{"formula": "MgPt3N3F3", "sg": "Pm", "case": "-2% biaxial strain in the (001) plane", "xc": "DFT (PBE)", "density of states within about 0.2 eV of the Fermi level [states/eV per atom]": 0.325, "energy relative to the unstrained cell [meV/atom]": 12.94, "mean in-plane stress, positive in tension [GPa]": -7.154}